Computed values

crystal, symmetry, system, experiment, functional, remark, computed E_g [eV]
AlN2Y, R3m, "(11-20) surface plane, film 6.8 angstroms in thickness", -, HSE06, -, 2.29
Si, C2/m, "(110) surface plane, H-passivated thin film, t = 13.9 Å", bulk Si (phase not stated): band gap = 1.12 eV (near room temperature), HSE06@PBE, -, 1.63
Cs2CdF4, I4/mmm, -, -, LDA, -, 3.73
cubic AlP, -, "(110) surface plane, film 17.4 angstroms in thickness", bulk AlP (F-43m): band gap = 2.52 eV, r²SCAN, -, 1.46
Co3Si, P63/mmc, "(0001) surface plane, film 3.9 angstroms in thickness", "bulk Co3Si (phase not stated): band gap = 0 eV (metallic, no gap)", r²SCAN+rVV10, -, 0.00
ordered Ba0.5Sr0.5TiO3, Imm2, -, "Ba0.5Sr0.5TiO3 (alloy, Pm-3m): optical gap = 3.96 eV (film)", mBJ, -, 3.05
LiO3Ta, Cmcm, "(100) surface plane, film 13.2 angstroms in thickness", bulk LiO3Ta (R3c): band gap = 4.7 eV, PBEsol, -, 3.71
antimonselite (Sb2Se3), -, -, "band gap = 1.2 eV (orthorhombic, 0 K, approximate)", PBE0@PBE, -, 1.88
GaSe, P63/mmc, "(11-20) surface plane, film 5.8 angstroms in thickness", bulk GaSe (hexagonal layered): band gap = 2.03 eV (direct), AM05, -, 0.00
O2Ti-B, -, "(001) surface plane, film 19.0 angstroms in thickness", "O2Ti (O2Ti (B), C2/m): band gap = 3.0 eV (n-type)", LDA, -, 2.37
Al2Ti, Fm-3m, "(111) surface plane, film 17.8 angstroms in thickness", -, vdW-DF-cx, -, 0.00
ordered WSe0.5Te1.5, Pm, "nanosheet, 1 monolayer", -, r²SCAN, doubtful: the gap is so narrow that the bands may be crossed or inverted, 0.12
O4SnTi, I-4m2, "(100) surface plane, film 5.8 angstroms in thickness", -, PBEsol, -, 2.15
AlAs3GaIn, -, "(010) slab, film thickness ca. 10 Å, Miller indices {100} in the underlying tetragonal lattice, P substitution at the outermost As positions", -, PW91, -, 0.83
ordered Cd0.6Hg0.2Zn0.2Te, Cm, "(010) surface plane, film 9.1 angstroms in thickness", -, PBE, -, 1.32
ordered Mg0.5Cd0.5Te, I-42d, "(110) surface plane, film 6.9 angstroms in thickness", -, PBEsol, -, 1.90
GeSi3Sn2, Imm2, "(100) surface plane, H-passivated thin film, t = 6.2 Å", -, HSE06, -, 1.74
GaSc, Pm-3m, "(110) surface plane, film 4.7 angstroms in thickness", -, PBE, -, 0.00
GeSiO4, P21/c, -, -, HSEsol, -, 4.64
TaV2C3, Immm, -, -, PBEsol, -, 0.00
Ge3Si2Sn, Pmn21, -, -, HSE06@PBE, "doubtful: the step to a band edge, which was taken from another method's bands, may not hold here", 0.83
α-quartz GeO2, P3221, "(0001) surface, 5.7 Å film", "bulk GeO2 (hexagonal, quartz type, P3121): band gap = 6.6 eV", WC, -, 2.21
AgCs2F6Na, I4/mmm, -, -, SCAN, -, 0.59
NiW2, I4/mmm, "(100) surface plane, film 8.0 angstroms in thickness", -, PBE, -, 0.00